- rhombohedral Cr2(SO4)3 [R-3, #148]: r²SCAN+D3 (remark: D3 may have made this false; in its own antiferromagnetic order) magnetization M 0.00 μB per atom
- half-Heusler MnIrSn: AM05 (remark: in its own antiferromagnetic order) magnetization M 0.00 μB per atom
- cubic HfMo2 [Fd-3m, #227]: vdW-DF2 magnetization M 0.00 μB per atom
- α-ZrCr2: LDA magnetization M 0.00 μB per atom
- spinel CdCr2O4 [Fd-3m]: r²SCANh (remark: in its own antiferromagnetic order) magnetization M 0.00 μB per atom
- monoclinic KEuSiS4 [P21, #4]: PBE+D3 magnetization M 0.86 μB per atom
- CdFe2O4 spinel ferrite: HSE06+D3 (remark: in its own antiferromagnetic order) magnetization M 0.00 μB per atom
- FeO [Fm-3m]: LAK (remark: in its own antiferromagnetic order) magnetization M 0.00 μB per atom
- monoclinic Mo2S3 [P21/m, #11]: PBE magnetization M 0.00 μB per atom
- A15 Nb3Ge [Pm-3n]: revPBE+D3 magnetization M 0.00 μB per atom
- D03 Fe3Al: r2SCAN magnetization M 1.86 μB per atom; vs measured: saturation moment per atom = 1.3 μB
- La3Se4 [I-43d]: revPBE+D3 magnetization M 0.00 μB per atom
- tetragonal EuVO4 [I41/amd, #141]: HSE06 magnetization M 1.00 μB per atom
- orthorhombic NdFeO3: vdW-DF2 (remark: in its own antiferromagnetic order; 4f moments left out) magnetization M 0.00 μB per atom
- CrF2 [P21/c]: r²SCAN-L (remark: in its own antiferromagnetic order) magnetization M 0.00 μB per atom
- cubic CoS2 [Pa-3, #205]: HSE06 magnetization M 0.33 μB per atom; vs measured: saturation moment per atom = 0.27 μB (pyrite, given as unpaired electrons per Co, saturation magnetization)